DFT results

With PET-OMAD-S (machine-learned potential), we obtain for the point defect Cl_S (next to 2 Sn and 1 Ti) in ordered Zr₀.₅Ti₀.₅SnS₄ (P2/m, no. 10) (1/16 substitution) (remark: doubtful: it includes the strain energy of another functional's geometry) a substitution energy E_sub of -1.05 eV.